Calculations on Hg₃ZnS₄ (I4̄2m) with HSE06 yield a computed E_gap of 0.99 eV.

With MACE-MPA-0 (machine-learned potential), we obtain for CaCuPtSi₂ (I4̄m2) (remark: without LO-TO splitting) a highest phonon wavenumber at q = 0 (without LO–TO splitting) of 369 cm^-1.

Calculations on Pd5Al (P4/mmm) with PBEsol yield an intrinsic resistivity at 300 K of 11.0 μΩ-cm.

With EAM (force field), we obtain for Ti4MoCo3 (P4/mmm) (remark: without LO-TO splitting) a highest phonon wavenumber at q = 0 (without LO–TO splitting) of 268 cm^-1.